First-principles data

crystal	space group	system	functional	result
ZrZn₃	P6₃/mmc, no. 194	neutral V_Zn defect, 24-atom cell	DFT (r2SCAN)	DOS within ~0.4 eV of E_F 0.417 states/eV per atom
Hf₂Zr₂C₃	P1̄, no. 2	-	MVS	DOS within ~0.4 eV of E_F 0.307 states/eV per atom
Y3Ir2In4	P-6	-	optB88-vdW	DOS within ~0.4 eV of E_F 0.581 states/eV per atom
Magnéli phase Ti₈O₁₅	-	-	MS0	DOS within ~0.4 eV of E_F 0.359 states/eV per atom; spin polarization around the Fermi energy 45.58 %; maximum local spin moment 0.411 μ_B
Ca₂AgIn₈	P4/mmm, no. 123	Ge_In defect (site 2 of 3), 1 in 32	r2SCAN+SOC	DOS within ~0.4 eV of E_F 0.406 states/eV per atom
Pd₃In	Pm3̄m, no. 221	Ge_In defect, 1 in 8	DFT (PBEsol)	DOS within ~0.4 eV of E_F 0.739 states/eV per atom
ordered Mg₀.₅Cd₀.₅TaCu₄	P4̄m2, no. 115	-	OFR2	DOS within ~0.4 eV of E_F 0.667 states/eV per atom
Sc2Pd2Pb	P4/mbm	-	hybrid DFT (HSE06)	DOS within ~0.4 eV of E_F 0.417 states/eV per atom
Sc3SnO	Pm-3m	-	DFT (PBEsol)	DOS within ~0.4 eV of E_F 0.942 states/eV per atom
Ca2La2Ir8As7P	I4mm	-	DFT (r2SCAN)	DOS within ~0.4 eV of E_F 0.440 states/eV per atom
WTiMo2Se8	Imm2	neutral Mo vacancy, 24-atom cell	DFT-LDA	DOS within ~0.4 eV of E_F 0.511 states/eV per atom
HfZr₂N₃	P6̄m2, no. 187	neutral Zr_Hf defect, 48-atom cell	DFT (r2SCAN)	DOS within ~0.4 eV of E_F 0.237 states/eV per atom
Zr₆In₄AlGa	I4/mmm, no. 139	-	hybrid DFT (HSE06)	DOS within ~0.4 eV of E_F 0.519 states/eV per atom; VRH shear modulus G 60.21 GPa; E_VRH 151.4 GPa; Γ-point frequency of the computational cell's topmost phonon branch 311.7 cm^-1; Poisson's ratio ν_H in the Hill approximation 0.257; longitudinal wave speed c_L in a polycrystal 5.018 km s⁻¹
Ta₄Cr₃C₇	R3, no. 146	Hf_Ta defect (site 1 of 2), 1 in 8	DFT (PBEsol)	DOS within ~0.4 eV of E_F 0.515 states/eV per atom; spin polarization around the Fermi energy 26.00 %; M_tot per cell 9.133 μ_B; maximum local spin moment 1.538 μ_B
PtAl₈	I4/mmm, no. 139	-	hybrid DFT (HSE06)	DOS within ~0.4 eV of E_F 0.324 states/eV per atom
Sr3Al2Si2	C2/m	Cd substituting for Al, 1 in 10	r2SCAN+SOC	DOS within ~0.4 eV of E_F 0.290 states/eV per atom